## Ag2InGaSe4 (space group I-4)
HSE06+SOC results
intrinsic conductivity normalised by the relaxation time τ at 600 K: 4.8e-05 ×10¹⁸ per Ω m s
intrinsic conductivity normalised by the relaxation time τ at 900 K: 0.0041 ×10¹⁸ per Ω m s

## palladium selenite (space group C2/m, No. 12), at 300 K
r2SCAN+rVV10 results
median mean free path (MFP) of heat-conducting phonons: 19 nm
median v$_{g}$ of heat-carrying phonons: 2.1 km/s
thermal-conductivity-weighted median phonon lifetime: 7.7 ps

## La2HfN2Te2 (space group I4/mmm)
DFT-r2SCAN results
frequency ω of the strongest infrared-active mode: 35 1/cm
band strength A of the most intense IR absorption: 5878 km/mol
sum of infrared (IR) band intensities: 11643 km/mol
wavenumber of the highest-lying longitudinal polar phonon: 564 1/cm

## CaYAsSe (space group R3m, No. 160), at 300 K
r2SCAN+rVV10 results
κ$_{L}$ along a in a single 100 nm grain: 7.5 W/m·K
lattice thermal conductivity along the b axis within a single 100 nm grain: 7.5 W/m·K
phonon thermal conductivity in the c direction inside one 100 nm grain: 4.7 W/m·K

## ZnO (space group F-43m), electrons
HSE06+SOC results
absolute Seebeck coefficient S(T = 900 K) at doping level N = 1e+18 cm⁻³: -458 μV/K
absolute Seebeck coefficient S(T = 900 K) at doping level N = 1e+19 cm⁻³: -264 μV/K
absolute Seebeck coefficient S(T = 900 K) at doping level N = 1e+20 cm⁻³: -103 μV/K

## Sr$_{2}$Ru$_{7}$O$_{18}$ (space group P$\bar{1}$, No. 2)
DFT-r2SCAN results
remark: may be too low, without LO-TO splitting
highest phonon frequency ω$_{max}$: 769 1/cm

## LiAlP$_{2}$S$_{6}$ (space group C2/c, No. 15)
r2SCAN+rVV10 results
formation enthalpy: -0.77 eV per atom

## BaCa6O(PO4)4 (space group R-3m), electrons
r2SCAN+SOC results
absolute Seebeck coefficient S(T = 300 K) at doping level N = 1e+18 cm⁻³: -433 μV/K
absolute Seebeck coefficient S(T = 300 K) at doping level N = 1e+19 cm⁻³: -240 μV/K
absolute Seebeck coefficient S(T = 300 K) at doping level N = 1e+20 cm⁻³: -84 μV/K
absolute Seebeck coefficient S(T = 300 K) at doping level N = 1e+21 cm⁻³: -16 μV/K

## Ruddlesden-Popper K$_{3}$Zn$_{2}$F$_{7}$
DFT-r2SCAN results
298 K rms displacement ⟨u_c²⟩^(1/2) of potassium atoms: 0.109 Å
r.m.s. amplitude of thermal vibration of K transverse to the c-axis at T = 298 K: 0.126 Å
298 K rms displacement ⟨u_c²⟩^(1/2) of zinc atoms: 0.087 Å
r.m.s. amplitude of thermal vibration of Zn transverse to the c-axis at T = 298 K: 0.080 Å
298 K rms displacement ⟨u_c²⟩^(1/2) of fluorine atoms: 0.122 Å
r.m.s. amplitude of thermal vibration of F transverse to the c-axis at T = 298 K: 0.128 Å

## U2RuC2 (space group I4/mmm)
DFT-r2SCAN results
rms atomic displacement of uranium per Cartesian direction at 0 K: 0.026 Å
rms atomic displacement of ruthenium per Cartesian direction at 0 K: 0.038 Å
rms atomic displacement of carbon per Cartesian direction at 0 K: 0.060 Å

## plumboselite (Pb$_{3}$O$_{2}$(SeO$_{3}$))
r2SCAN+rVV10 results
vibrational free energy at 50 K: 49 meV per atom
vibrational free energy at 100 K: 44 meV per atom
vibrational free energy at 200 K: 26 meV per atom
vibrational free energy at 298 K: -1 meV per atom
vibrational free energy at 600 K: -124 meV per atom
vibrational free energy at 1000 K: -343 meV per atom

## huntite-type yttrium gallium borate
DFT-r2SCAN results
refractive index n$_{⊥}$ for polarisation normal to c: 1.851
refractive index n$_{c}$ (E ∥ c): 1.769

## BaZnCl4 (space group Pbcn), electrons
HSE06+SOC results
absolute Seebeck coefficient S(T = 300 K) at doping level N = 1e+18 cm⁻³: -392 μV/K
absolute Seebeck coefficient S(T = 300 K) at doping level N = 1e+19 cm⁻³: -203 μV/K
absolute Seebeck coefficient S(T = 300 K) at doping level N = 1e+20 cm⁻³: -66 μV/K
absolute Seebeck coefficient S(T = 300 K) at doping level N = 1e+21 cm⁻³: -41 μV/K

## Ag2Cu2TiS4 (space group I-42m), holes
HSE06+SOC results
absolute Seebeck coefficient S(T = 300 K) at doping level N = 1e+18 cm⁻³: 606 μV/K
absolute Seebeck coefficient S(T = 300 K) at doping level N = 1e+19 cm⁻³: 409 μV/K
absolute Seebeck coefficient S(T = 300 K) at doping level N = 1e+20 cm⁻³: 219 μV/K
absolute Seebeck coefficient S(T = 300 K) at doping level N = 1e+21 cm⁻³: 91 μV/K

## PS$_{2}$F (space group Pnna, No. 52), at 300 K
r2SCAN+rVV10 results
lattice thermal conductivity (k$_{L}$): 2.1 W/m·K
κ$_{L}$ (isotopically pure): 2.1 W/m·K
phonon thermal conductivity for a grain size of 100 nm: 1.9 W/m·K
thermal diffusivity due to phonons: 1.3 mm²/s
constant-volume volumetric heat capacity ρc_v: 1.56 MJ/(m³ K)
specific-heat-weighted anharmonic phonon linewidth in percent of frequency: 3.0

## rock-salt ScSb (space group Fm-3m)
DFT-r2SCAN results
ω$_{p}$: 2.6 eV
root mean square electron velocity on the Fermi surface: 0.69 ×10⁶ m/s
logarithmic average phonon frequency ω$_{log}$: 18 meV
Allen–Dynes root-mean-square phonon frequency ω$_{2}$: 22 meV
λ⟨(ħω)²⟩: 46 meV²
median phonon energy weighted by α²F(ω)/ω: 25 meV

## LaCu$_{7}$O$_{12}$ (space group Im$\bar{3}$, No. 204)
DFT-r2SCAN results
cell volume per atom: 9.7 Å3/atom

## iron(II) sulfide (space group Cmme, No. 67)
r2SCAN+rVV10 results
vibrational free energy at 50 K: 42 meV per atom
vibrational free energy at 100 K: 40 meV per atom
vibrational free energy at 200 K: 26 meV per atom
vibrational free energy at 298 K: 2 meV per atom
vibrational free energy at 600 K: -112 meV per atom
vibrational free energy at 1000 K: -321 meV per atom

## spinel ZIS, negative charge carriers (e⁻)
HSE06+SOC results
(PF/τ)_max (300 K): 6.8 ×10¹⁰ W/(m K² s)
(PF/τ)_max (600 K): 23 ×10¹⁰ W/(m K² s)
(PF/τ)_max (900 K): 45 ×10¹⁰ W/(m K² s)

## CaSnF$_{6}$ (space group Fm$\bar{3}$m, No. 225), valence-band holes
r2SCAN+SOC results
remark: The holes are so heavy that they may hop rather than move in bands, which the calculation assumes
absolute Seebeck coefficient S(T = 600 K) at doping level N = 1e+18 cm⁻³: 878 μV/K
absolute Seebeck coefficient S(T = 600 K) at doping level N = 1e+19 cm⁻³: 680 μV/K
absolute Seebeck coefficient S(T = 600 K) at doping level N = 1e+20 cm⁻³: 482 μV/K
absolute Seebeck coefficient S(T = 600 K) at doping level N = 1e+21 cm⁻³: 282 μV/K

## ZrNi2Al5 (space group I4/mmm)
DFT-r2SCAN results
temperature coefficient of resistivity at 300 K: 0.39 % per K
specific electrical resistance at 77 K: 1.6 uOhm cm
ρ$_{wire}$ (8 nm, 300 K, best of three axes): 26 uOhm cm
current-weighted carrier mean free path ℓ (300 K): 14 nm
Drude lifetime τ$_{D}$ at T = 300 K: 20 fs
electronic contribution to the thermal conductivity at 300 K (Wiedemann–Franz law): 52 W/m·K

## Ca$_{2}$AgSi$_{3}$ (space group Fmmm, No. 69), negative charge carriers (e⁻)
r2SCAN+SOC results
remark: The undoped crystal's own electrons and holes change the coefficient by 10 μV/K or more up to 10²⁰ per cm³ at 300 K, up to 10²¹ at 600 K and up to 10²¹ at 900 K, and the second set's often at heavier doping and lower temperature too. Those values hang on the overlap, and on giving electrons and holes the same relaxation time. r2SCAN can close a real gap. HSE06 gives these bands no gap
absolute Seebeck coefficient S(T = 900 K) at doping level N = 1e+18 cm⁻³: -16 μV/K
absolute Seebeck coefficient S(T = 900 K) at doping level N = 1e+19 cm⁻³: -16 μV/K
absolute Seebeck coefficient S(T = 900 K) at doping level N = 1e+20 cm⁻³: -18 μV/K
absolute Seebeck coefficient S(T = 900 K) at doping level N = 1e+21 cm⁻³: -34 μV/K

## silver titanium phosphate (space group R$\bar{3}$c, No. 167)
DFT-r2SCAN results
rms atomic displacement of silver per Cartesian direction at 298 K: 0.238 Å
rms atomic displacement of titanium per Cartesian direction at 298 K: 0.070 Å
rms atomic displacement of phosphorus per Cartesian direction at 298 K: 0.071 Å
rms atomic displacement of oxygen per Cartesian direction at 298 K: 0.116 Å

## Sr$_{6}$Te$_{3}$Se$_{2}$S (space group C2/m, No. 12), at 300 K
r2SCAN+rVV10 results
median mean free path (MFP) of heat-conducting phonons: 36 nm
median v$_{g}$ of heat-carrying phonons: 2.0 km/s
thermal-conductivity-weighted median phonon lifetime: 16 ps

## chalcopyrite cadmium silicon arsenide (space group I$\bar{4}$2d, No. 122)
DFT-r2SCAN results
Fröhlich polaron binding energy E$_{p}$ (hole): 5 meV
Fröhlich polaron binding energy E$_{p}$ (electron): 3 meV

## tungsten(VI) oxide (space group P2$_{1}$2$_{1}$2$_{1}$, No. 19)
DFT-r2SCAN results
elastic tensor component C$_{44}$: 57.2 GPa
elastic tensor component C$_{55}$: 63.4 GPa
elastic tensor component C$_{66}$: 41.9 GPa

## Y$_{2}$Te$_{4}$O$_{11}$ (space group C2/c, No. 15)
DFT-r2SCAN results
Y-projected mean phonon frequency: 180 1/cm
Te-projected mean phonon frequency: 184 1/cm
O-projected mean phonon frequency: 413 1/cm

## CaTiGe2O7 (space group C2)
DFT-r2SCAN results
shortest Ge–O distance: 1.72 Å
shortest Ti–O distance: 1.92 Å
shortest Ca–O distance: 2.25 Å

## InGeTaO6 (space group P-31c), holes
r2SCAN+SOC results
absolute Seebeck coefficient S(T = 300 K) at doping level N = 1e+18 cm⁻³: 782 μV/K
absolute Seebeck coefficient S(T = 300 K) at doping level N = 1e+19 cm⁻³: 584 μV/K
absolute Seebeck coefficient S(T = 300 K) at doping level N = 1e+20 cm⁻³: 386 μV/K
absolute Seebeck coefficient S(T = 300 K) at doping level N = 1e+21 cm⁻³: 198 μV/K

## Sc2VTe4 (space group Cm), at 300 K
r2SCAN+rVV10 results
lattice thermal conductivity (k$_{L}$): 4.3 W/m·K
κ$_{L}$ (isotopically pure): 4.4 W/m·K
phonon thermal conductivity for a grain size of 100 nm: 2.7 W/m·K
thermal diffusivity due to phonons: 3.0 mm²/s
constant-volume volumetric heat capacity ρc_v: 1.44 MJ/(m³ K)
specific-heat-weighted anharmonic phonon linewidth in percent of frequency: 1.2

## EuMnSbF (space group P4/nmm, No. 129)
DFT-r2SCAN results
⟨ω$_{ph}$⟩: 148 1/cm
equivalent Debye temperature for the first phonon frequency moment: 283 K
largest gap in the vibrational density of states (VDOS): 9 1/cm
vibrational energy at 0 K: 27.4 meV per atom
isochoric specific heat capacity (298 K): 0.273 J/(g K)

## Sr$_{2}$ZnBiP (space group P2$_{1}$/m, No. 11), valence-band holes
r2SCAN+SOC results
remark: The undoped crystal's own electrons and holes change the coefficient by 10 μV/K or more up to 10¹⁸ per cm³ at 600 K and up to 10¹⁹ at 900 K, and the second set's often at heavier doping and lower temperature too. Those values hang on the gap, and on giving electrons and holes the same relaxation time. r2SCAN usually makes a gap too narrow. HSE06 gives these bands a gap of 0.68 eV
absolute Seebeck coefficient S(T = 600 K) at doping level N = 1e+18 cm⁻³: 347 μV/K
absolute Seebeck coefficient S(T = 600 K) at doping level N = 1e+19 cm⁻³: 230 μV/K
absolute Seebeck coefficient S(T = 600 K) at doping level N = 1e+20 cm⁻³: 92 μV/K